Calculated properties

1. Nb [Im-3m], Cd solute atom at an Nb lattice site, coherent TB on (112),, after in-plane rigid-body translation from the ideal configuration: DFT (r2SCAN) (remark: not checked against measurements; the reference site may not be converged) segregation energy (on the site nearest the fault plane, negative if bound) -0.045 eV
2. RuAl [Pm-3m], cobalt on a ruthenium site at an antiphase domain boundary lying on (112), R = 1/2[11-1], after in-plane sliding away from the ideal structure: DFT (r2SCAN) (remark: not checked against measurements; the guest's magnetic state differs between sites; this method probably overstates the magnetism) segregation energy (on the site nearest the fault plane, negative if bound) -0.173 eV
3. Ir [Fm-3m], zinc on the iridium sublattice at the γus configuration for (111) slip by 1/6[11-2]: RPBE on r2SCAN geometries (remark: not checked against measurements) segregation energy (on the site nearest the fault plane, negative if bound) -0.172 eV
4. Ru [P63/mmc], interstitial nitrogen at a coherent (10-12) twin boundary: PBEsol on r2SCAN geometries (remark: not checked against measurements) segregation energy (on the lowest site in the fault, negative if bound) -1.081 eV